Computed values

[transition-state theory on r2SCAN+rVV10 (no better than guessing on published processes)] W(110) (bare) against a-Si₃N₄ terminated by NH₂ at 4.3 per nm² and NH at 4.3 per nm², initial uptake of Mo(CO)6 after the inhibitor benzaldehyde (100 Pa; a layer with a one-molecule gap in each cell wherever it stays), precursor at 10 Pa (remark: this method missed its lab check on sticking probabilities; first steps on ideal surfaces, not a film's selectivity; one patch of a glass that a learned potential made; the slab has a lower form; this approach missed its lab check on selectivity; uptake on W(110) may be too high): log10 of the uptake rate on W(110) over that on Si3N4 (150 °C) = 11.8, log10 of the uptake rate on W(110) over that on Si3N4 (250 °C) = 10.3, log10 of the uptake rate on W(110) over that on Si3N4 (350 °C) = 9.3